Simulation summary

| formula | system | method | remark | H incorporation energy at the interface vs. the stoichiometric interface and H2 at 0 K (uncorrected) [eV per H added] |
|---|---|---|---|---|
| (001)-oriented polar orthorhombic ZrO2 (space group Pca2_1) between short-circuited (110)-oriented tungsten electrodes | 8 cation planes thick, bcc W strained to fit the film, abrupt single-domain model, polarization counted from cubic fluorite, with 1/2 H added for each outermost cation at its top interface, polarized away from the top interface | PBEsol on r2SCAN+rVV10 geometries | not checked against measurements; includes any change in the interface's reconstruction | -0.55 |
| a shorted capacitor of polar (Pca21) Hf0.5Zr0.5O2 (001) between Ta-ended TaN(111) electrodes | 8 cation planes thick, ordered alloy, rock-salt TaN strained to fit the film, abrupt single-domain model, polarization counted from cubic fluorite, with 1/2 H added for each outermost cation at its top interface, polarized toward the top interface | spin-polarized r2SCAN+rVV10 on geometries relaxed without spin | not checked against measurements; an electrode reconstructed; an electrode reconstructed in the reference capacitor; includes any change in the interface's reconstruction | -1.10 |